[PBE against the same mixture] tetragonal Li₆Ba₂Au in No. 99, compare: mixture: E(compound) − E(competing-phase mixture) in DFT-PBE = 33 meV atom⁻¹
[PBE against the same mixture] monoclinic LiBePdBr₅ in No. 6, compare: mixture: E(compound) − E(competing-phase mixture) in DFT-PBE = 27 meV atom⁻¹
[PBE against the same mixture] orthorhombic Mg₃Cu₂Sn₃ in No. 44, compare: mixture: E(compound) − E(competing-phase mixture) in DFT-PBE = 61 meV atom⁻¹
[PBE against the same mixture] Li2PbSn2 in Cmmm, compare: mixture: E(compound) − E(competing-phase mixture) in DFT-PBE = 47 meV atom⁻¹